Computed values

crystal & symmetry & theory & energy above competing phases [meV/atom] \\
\hline
Sr$_2$MnAlO$_5$ & Ima2, orthorhombic & r2SCAN+U & 2 \\
Th$_2$HfTe$_7$ & P2$_1$/m, monoclinic & r2SCAN+rVV10 & 54 \\